transition-state theory on HSE06-D3(BJ)//r²SCAN+rVV10 (no better than guessing on published processes) run on Cu₂O(100) (native Cu oxide model, 5.6 bridging OH/nm²) vs. a-SiO₂ (4.1 OH/nm²), initial uptake of tricarbonyl(1,3-cyclohexadiene)ruthenium with no inhibitor, partial pressure of the precursor: 10 Pa (remark: r2SCAN+rVV10 missed its lab check on sticking probabilities; first steps on ideal surfaces, not a film's selectivity; one patch of a glass that a learned potential made; the limits are for a further step that takes 1 s or no time; the slab has a lower form; this approach missed its lab check on selectivity; uptake on SiO2 may be too low) finished: lower limit of log10 of the uptake rate on oxidised Cu over that on SiO2 (150 °C) = -10.4, lower limit of log10 of the uptake rate on oxidised Cu over that on SiO2 (250 °C) = -8.4, lower limit of log10 of the uptake rate on oxidised Cu over that on SiO2 (350 °C) = -7.1, upper limit of log10 of the uptake rate on oxidised Cu over that on SiO2 (150 °C) = -1.0, upper limit of log10 of the uptake rate on oxidised Cu over that on SiO2 (250 °C) = -0.1, upper limit of log10 of the uptake rate on oxidised Cu over that on SiO2 (350 °C) = -0.3